DFT results

Formula & Symmetry & Theory & Remark & Formation energy from the elements [eV atom⁻¹] & observed \\
\hline
ordered Sb$_2$Se$_{0.5}$Te$_{2.5}$ & Imm2 & PET-OMAD-S (machine-learned potential) & - & -0.04 & - \\
Sc$_3$BiS$_6$ & P2$_1$/m & r²SCAN+rVV10 & - & -1.82 & - \\
AgPb2ClBr4 & C2/m & PBEsol & - & -0.91 & - \\
ordered TiCrAl$_{3.5}$Ga$_{2.5}$ & I-42m & r2SCAN & doubtful: it includes the strain energy of another functional's geometry & -0.30 & - \\
SrNiGe$_2$ & R-3m & MACE-MPA-0 (machine-learned potential) & - & -0.51 & - \\
CePdP & P63/mmc & r2SCAN & doubtful: it includes the strain energy of another functional's geometry & -1.33 & - \\
CuCd$_2$GaTe$_2$S$_2$ & C2 & LDA & doubtful: it includes the strain energy of another functional's geometry & -0.43 & - \\
Nb$_2$Ir$_2$In & P4/mbm & HSE06 & doubtful: it includes the strain energy of another functional's geometry & -0.54 & - \\
KClF$_2$ & R-3m & PET-MAD-S 1.6+D3(BJ) (machine-learned potential) & - & -1.85 & - \\
MgAlGaSe$_2$Te$_2$ & C2 & LDA & - & -0.66 & - \\
MgAu$_6$Zn$_5$ & Immm & r2SCAN & - & -0.29 & - \\
Zr$_3$Zn$_3$N & Fd-3m & PET-OMat-S (machine-learned potential) & - & -0.79 & - \\
two-layer pseudowollastonite (CaSiO$_3$) & - & r²SCAN+rVV10 & - & -3.30 & formation enthalpy -377.4 kcal/mol (α (pseudowollastonite), 298 K) \\
Hf4NbC2N3 & Cm & r²SCAN+D3(BJ) & - & -1.57 & - \\
Ru2GeSi & Fm-3m & PET-OMat-S (machine-learned potential) & - & -0.39 & - \\
BaNi$_2$Ga$_2$ & I4/mmm & PBEsol & - & -0.27 & - \\
Pb2SnS2Se & P-3m1 & SevenNet-l3i5 (machine-learned potential) & - & -0.50 & - \\
SrPbZn2O2S2 & P3m1 & LDA & - & -1.58 & - \\
Ca2RhGeSn & C2/m & r²SCAN+D3(BJ) & doubtful: it includes the strain energy of another functional's geometry & -0.80 & - \\
DyAl2Si2 & P-3m1 & MS-B86bl & not the ground state; doubtful: it includes the strain energy of another functional's geometry & -0.37 & - \\
ordered Cs$_{0.5}$K$_{0.5}$IO$_3$ & Pm & SOGGA & - & -1.09 & - \\
1T-NbTe2 & P-3m1 & PET-OMAD-S (machine-learned potential) & doubtful: it includes the strain energy of another functional's geometry & -0.43 & - \\
Zr3TaN2 & Cmcm & r²SCAN+D3(BJ)-ATM & - & -1.30 & - \\
Hf2TiSe6 & C2/m & rev-vdW-DF2 & - & -1.27 & - \\